Computed values

gaseous W(CF3)F5, name: pentafluoro(trifluoromethyl)tungsten
functional: ωB97X-D3(BJ)
W–C separation: 2.210 Å
center-to-ligand W-F separation: 1.840 Å
minimum bond angle θ(C–W–F): 75 deg
largest C–W–F bond angle: 132 deg
smallest F–W–F bond angle: 80 deg
largest fluorine–tungsten–fluorine bond angle: 141 deg